First-principles data

compound & system & theory & remark & distance of closest approach at 1000 eV [Å] & distance of closest approach at 3000 eV [Å] \\
\hline
single gas-phase pair of neutral Hf and Hg atoms & lowest electronic state found, head-on collision, by centre-of-mass energy & scalar-relativistic ωB97M-V & not checked against measurements & 0.772 & 0.585 \\